Computed values

| compound | space group | theory | result |
|---|---|---|---|
| Cs2SrSn2Se4 | C2/m | optB88-vdW | electron effective mass m* 0.33 m_0 |
| RbLi2Bi | R3m | PET-OMat-S (machine-learned potential) | c44 0.63 GPa; Poisson's ratio (Voigt–Reuss–Hill average) 0.316 |